Calculated properties

| formula | system | theory | remark | intrinsic-atomic-orbital (IAO) charge of C (ground state) [e] |
|---|---|---|---|---|
| SiO$_2$ on (1-100)-oriented SiC (4H polytype) | C atom (bonded to 1 C at 1.49 Å and 3 Si at 1.95 to 2.00 Å; bonded to the added C; 1.1 Å into the 4H-SiC from the interface) at interstitial C (charge +2; 0.9 Å into the 4H-SiC from the interface) in a stack | DFT-HSE06 | one small model of the interface; includes a wider rearrangement of the stack; atoms move off their sites | -0.71 |